DFT results

formula  system  method  product-state bond length of the newly formed Si–Si bond [angstrom]  interatomic distance of the newly created Si-H bond in the reaction product [angstrom]
hydrogen-covered silicon (001)-2×1 surface with its in-plane lattice parameter changed by +1.5%  reaction SiCl2(g) + H* → SiHCl2* (insertion in a surface bond) at a surface Si atom, cell cross-section 2.44 nm² parallel to the surface  r2SCAN+rVV10  2.35  1.48